Simulation summary

| Crystal | System | Functional | Remark | Maximum harmonic frequency ω$_{max}$ [1/cm] |
|---|---|---|---|---|
| aqueous C$_{6}$H$_{7}$NO$_{6}$²⁻ ion | singlet, protonated at amine N; ligand, in any protonation state: nitrilotriacetate | B3LYP-D4/C-PCM with no outer waters | - | 3300 |
| aqueous [CrCl(H2O)4]⁺ | square pyramidal, quintet | B3LYP-D4/C-PCM with no outer waters | - | 3837 |
| aqueous [Rh(H2O)6]³⁺ | octahedral, singlet | B3LYP-D4/C-PCM with no outer waters | - | 3750 |
| aqueous [MoO2F4]³⁻ | distorted octahedral, doublet | B3LYP-D4/C-PCM with no outer waters | - | 851 |
| aqueous [Al(C2H5NO2)(OH)(H2O)4]²⁺ | octahedral, singlet, ligand bound by 1 carboxyl O, protonated at amine N; ligand, in any protonation state: glycinate | B3LYP-D4/C-PCM with no outer waters | - | 3853 |
| [In(C$_{5}$H$_{7}$O$_{2}$)(H$_{2}$O)$_{4}$]²⁺ dissolved in water | octahedral, singlet, ligand bound by 2 carbonyl O; ligand, in any protonation state: acetylacetonate | B3LYP-D4/C-PCM with no outer waters | a structure keeps a stray imaginary mode | 3799 |
| [MoOCl$_{2}$(H$_{2}$O)$_{3}$]⁰(aq) | singlet state, distorted octahedral geometry | B3LYP-D4/C-PCM with no outer waters | - | 3829 |
| [In(H$_{2}$O)$_{6}$]3+ (solvent: water) | S = 0 state in an octahedral environment | B3LYP-D4/C-PCM with no outer waters | - | 3789 |
| [BiCl$_{2}$(H$_{2}$O)$_{6}$]⁺ in aqueous solution | dodecahedral, S = 0 | B3LYP-D4/C-PCM with no outer waters | - | 3834 |
| aqueous [Hf(C2H4NO2)2(OH)2(H2O)] | pentagonal bipyramidal, singlet, ligand bound by 2 amine N and 2 carboxyl O; ligand, in any protonation state: glycinate | B3LYP-D4/C-PCM with no outer waters | - | 3884 |
| [Sn(C$_{3}$H$_{4}$N$_{2}$)(OH)(H$_{2}$O)$_{2}$]⁺ in aqueous solution | distorted seesaw, singlet, ligand bound by 1 ring N, protonated at ring N; ligand, in any protonation state: pyrazole | B3LYP-D4/C-PCM with no outer waters | - | 3825 |
| [Ta(H$_{3}$SiO$_{4}$)(OH)$_{4}$(H$_{2}$O)]⁰(aq) | distorted octahedral, singlet, ligand bound by 1 O, protonated at O ×3; ligand, in any protonation state: silicate | B3LYP-D4/C-PCM with no outer waters | - | 3828 |
| [Ag(NO$_{3}$)(H$_{2}$O)$_{3}$]⁰(aq) | distorted tetrahedral, singlet, ligand bound by 1 O; ligand, in any protonation state: nitrate | B3LYP-D4/C-PCM with no outer waters | - | 3838 |
| aqueous [Fe(C3H2O4)(H2O)4] | octahedral, quintet, ligand bound by 2 carboxyl O; ligand, in any protonation state: malonate | B3LYP-D4/C-PCM with no outer waters | - | 3836 |
| [Cu(C$_{7}$H$_{4}$O$_{3}$)(H$_{2}$O)$_{4}$]⁰(aq) | octahedral, doublet, ligand bound by 1 carboxyl O and 1 phenolic O; ligand, in any protonation state: salicylate | B3LYP-D4/C-PCM with no outer waters | - | 3845 |
| [Sn(NH$_{3}$)(OH)$_{4}$(H$_{2}$O)]⁰(aq) | singlet state, distorted octahedral geometry | B3LYP-D4/C-PCM with no outer waters | - | 3813 |
| [MoO$_{2}$(O$_{2}$)(H$_{2}$O)$_{2}$]⁰(aq) | roughly trigonal prismatic, singlet, ligand bound by 2 O; ligand, in any protonation state: peroxide | B3LYP-D4/C-PCM with no outer waters | - | 3790 |
| aqueous species B(C$_{6}$H$_{4}$O$_{2}$)(OH)$_{2}$⁻ | tetrahedral, singlet, ligand bound by 2 phenolic O; ligand, in any protonation state: catecholate | B3LYP-D4/C-PCM with no outer waters | - | 3826 |
| aqueous species VO$_{2}$(C$_{2}$H$_{4}$NO$_{2}$)(OH)⁻ | distorted trigonal bipyramidal, singlet, ligand bound by 1 amine N and 1 carboxyl O; ligand, in any protonation state: glycinate | B3LYP-D4/C-PCM with no outer waters | - | 3785 |
| aqueous [In(C6H6O7)(H2O)4]⁺ | pentagonal bipyramidal, singlet, ligand bound by 1 alcohol OH and 2 carboxyl O, protonated at carboxyl O and coordinated alcohol O; ligand, in any protonation state: citrate | B3LYP-D4/C-PCM with no outer waters | - | 3814 |
| [Ru(NH$_{2}$OH)$_{2}$(H$_{2}$O)$_{4}$]3+ (solvent: water) | octahedral, doublet, ligand bound by 1 O on N and 1 amine N, protonated at O on N and amine N; ligand, in any protonation state: hydroxylamine | B3LYP-D4/C-PCM with no outer waters | - | 3788 |
| [Zr(CH$_{3}$O$_{3}$S)(OH)$_{3}$(H$_{2}$O)$_{2}$]⁰(aq) | distorted octahedral, singlet, ligand bound by 1 sulfuryl O; ligand, in any protonation state: methanesulfonate | B3LYP-D4/C-PCM with no outer waters | - | 3844 |
| aqueous [SnF$_{3}$(OH)]²⁻ ion | seesaw geometry, singlet state | B3LYP-D4/C-PCM with no outer waters | - | 3775 |
| aqueous [Cu(C6H5N3)(H2O)2]⁺ | distorted T-shaped, singlet, ligand bound by 1 ring N, protonated at ring N; ligand, in any protonation state: benzotriazole | B3LYP-D4/C-PCM with no outer waters | - | 3838 |